[r2SCAN meta-GGA] Sc4AsTeSe2 [P2/m, No. 10]: unscreened plasma energy of free electrons = 3.60 eV, least unscreened plasma energy over polarisations = 2.81 eV, lowest plasmon = 17.75 eV, sunlight absorbed by an opaque piece = 56 %, daylight through a 10 nm film = 60 %, width of hyperbolic range = 0.25 eV
[r2SCAN meta-GGA] Y8Si11 [Imm2, No. 44]: electrons per atom (filled shells, Y 4d) = 2.3, band centre from the Fermi level (filled shells, Y 4d) = -2.41 eV, electrons per atom (filled shells, Si 3p) = 2.9, band centre from the Fermi level (filled shells, Si 3p) = -3.57 eV
[r2SCAN meta-GGA] YSc2Zn9 [R-3m, No. 166]: field gradient Vzz (Y) = 0.65 ×10²¹ V/m², field gradient's asymmetry (Y) = 0.00, field gradient Vzz (Sc) = 0.18 ×10²¹ V/m², field gradient's asymmetry (Sc) = 0.00, quadrupole coupling size (Sc) = 0.931 MHz, highest NQR line (Sc) = 0.199 MHz
[r2SCAN + SOC] Nb4P2S21 [C2, No. 5]: valence spin splitting = 0.00 meV, conduction spin splitting = 0.00 meV
[HSE06 hybrid DFT] K3Ce2TiSe6 [C2/m, No. 12]: theoretical band gap = 2.14 eV
[r2SCAN meta-GGA] AgSc(SeO4)2 [R-3, No. 148]: mean Bader basin volume (Ag) = 20.4 Å³, mean Bader basin volume (Sc) = 8.4 Å³, mean Bader basin volume (Se) = 7.9 Å³, mean Bader basin volume (O) = 14.4 Å³
[r2SCAN+U] BiMnVO5 [P-1, No. 2]: bulk over shear modulus = 1.79, longitudinal sound speed = 4.03 km/s, transverse sound speed = 2.28 km/s, mean sound speed = 2.53 km/s, Debye temperature = 312 K, minimum lattice thermal conductivity = 0.82 W/(m K)
[r2SCAN meta-GGA] SmPdGa [Pnma, No. 62]: reflectance (450 nm) = 42 %, reflectance (550 nm) = 51 %, reflectance (633 nm) = 58 %, reflectance (650 nm) = 59 %
[r2SCAN meta-GGA] RhBiSb [P21/c]: field gradient Vzz (Sb) = -21.4 ×10²¹ V/m², field gradient's asymmetry (Sb) = 0.36, quadrupole coupling size (Sb) = 281 MHz, highest NQR line (Sb) = 82.3 MHz
[r2SCAN+rVV10] C12H14O2S [P-1]: electrons per atom (filled shells, S 3p) = 2.8, band centre from the valence band top (filled shells, S 3p) = -4.94 eV
[r2SCAN meta-GGA] Sr4N2ClF [R-3m, No. 166]: electron density of states mass = 0.43 m_e, effective density of conduction states at 300 K = 7.1e+18 per cm³, distance to the next conduction band = 1.21 eV, hole mass = 9.9 m_e, hole density of states mass = 20 m_e, effective density of valence states at 300 K = 2.3e+21 per cm³
[HSE06 hybrid DFT] BaNiN3 [C2/m]: theoretical band gap = 1.67 eV